DD-PBE0 on HSE06 geometries gives Fe on Ge's site in diamond-cubic Ge (Fd-3m) (at the measured lattice, charge -2, spin 2, about D2d symmetry, nucleus: Ge with 1 Fe at 2.40 Å and 3 Ge at 2.44 to 2.45 Å, 2.4 Å from the atom with the most spin, mean of 4 alike) (remark: the isotropic part lacks core polarization) an isotropic ⁷³Ge hyperfine constant of -4.26 MHz and a ⁷³Ge anisotropic hf coupling A_aniso (A∥ = A_iso + 2A_aniso) of -0.15 MHz.